DFT results

glassy InGaZnO4, O atom (bonded to 1 In and 2 Ga; 3.69 Å from the defect) at interstitial H (charge -1; as a hydroxyl; nearest metals Ga at 2.5 Å, Ga at 2.5 Å, Zn at 2.6 Å, Zn at 3.0 Å and In at 3.3 Å) | HSE06 on r²SCAN geometries (remark: such values missed their lab check; a learned potential made the glass; it may ionize in a larger cell; metals trap two of the electrons, and in HSE06 such forms are almost never as stable as charge +1; includes a lasting rearrangement of the glass; the sign means little, as η is near 1) | ¹⁷O quadrupole coupling constant (C_Q): -4.33 MHz